When Al2Cr(001) surface [I41/amd, #141] (11.5 Å thick layer) is calculated with HSE, the net magnetic moment μ is 1.2 μB/atom.
When InZnZr2 [P4/mmm, #123] is calculated with DFT-LDA (remark: doubtful: it includes the strain energy of another functional's geometry), the heat of formation is -0.3 eV atom⁻¹.
When Ta4Mo3Ir [Pmmm] is calculated with vdW-DF3-opt1, the electronic DOS in a window of about ±0.4 eV centered on the Fermi energy is 0.546 states/eV per atom.
When Li substituting for Mg in In2Mg [C2/c, #15] (site fraction 1/8) is calculated with HSE, the electronic DOS in a window of about ±0.4 eV centered on the Fermi energy is 0.358 states/eV per atom.